DFT results

With ωB97X-D3(BJ), we obtain for the product adduct in the gas-phase ligand-exchange reaction of WO(CH₃)₃F with Al(CH₃)₃ to give WO(CH₃)₄ and Al(CH₃)₂F (singlet state) a distance between the Al and F atoms that become bonded in the reaction of 1.80 Å and an Al-F Mayer bond order (bond formed by the reaction) of 0.65. Calculations on the product adduct in the gas-phase ligand-exchange reaction of Hf(CH₃)F₃ with Al(CH₃)₃ to give Hf(CH₃)₂F₂ and Al(CH₃)₂F (singlet state) with ωB97X-D3(BJ) yield a distance between the Al and F atoms that become bonded in the reaction of 1.82 Å and an Al-F Mayer bond order (bond formed by the reaction) of 0.58. Calculations on the prereaction complex for gas-phase formation of Al(CH₃O)₃ and HF from Al(CH₃O)₂F and CH₃OH by protonolysis (singlet state) with ωB97X-D3(BJ) yield a distance between the Al and F atoms whose bond is broken in the reaction of 1.68 Å, a Mayer bond order (MBO) of the Al–F bond cleaved during the reaction of 1.03, a distance between the H and O atoms whose bond is broken in the reaction of 0.97 Å, a Mayer bond order (MBO) of the H–O bond cleaved during the reaction of 0.92, a distance between the Al and O atoms that become bonded in the reaction of 1.94 Å and an Al-O Mayer bond order (bond formed by the reaction) of 0.54. Calculations on a ligand-transfer intermediate in the gas-phase reaction TiHF₃ + AlH₃ → TiH₂F₂ + AlH₂F (singlet spin state, old bonds retained alongside the new) with ωB97X-D3(BJ) yield a distance between the Al and F atoms that become bonded in the reaction of 1.80 Å and an Al-F Mayer bond order (bond formed by the reaction) of 0.61. With r2SCAN, we obtain for the Al-F complex (substitutional Al and off-center substitutional F on two Ru sites) in ruthenium (P6$_3$/mmc, No. 194) (supercell with 96 lattice sites) an Al–F interatomic distance (most energetically favourable geometry identified) of 1.86 Å. Calculations on the reactant complex (RC) for the ligand-exchange reaction WHF₅ + AlH₃ → WH₂F₄ + AlH₂F in the gas phase (singlet state) with ωB97X-D3(BJ) yield a distance between the Al and F atoms that become bonded in the reaction of 3.03 Å and an Al-F Mayer bond order (bond formed by the reaction) of 0.00. Calculations on the reactant complex of the gas-phase ligand exchange WOF4 + Al(N(CH3)2)3 → WO(N(CH3)2)F3 + Al(N(CH3)2)2F (singlet) with ωB97X-D3(BJ) yield a distance between the Al and F atoms that become bonded in the reaction of 3.52 Å and an Al-F Mayer bond order (bond formed by the reaction) of 0.00.